| formula | space group | method | interband ε2 (3 eV) | interband ε2 (5 eV) |
|---|---|---|---|---|
| Sr2PdAgN | P4/mmm | DFT (r2SCAN) | 8.2 | 2.5 |
| RhZnGa | C2/m, #12 | DFT (r2SCAN) | 12 | 10 |
| Sr3Al4 | Immm | DFT (r2SCAN) | 7.9 | 4.7 |
| YNi₄Sb₂ | P4₂/mnm, #136 | DFT (r2SCAN) | 9.8 | 8.1 |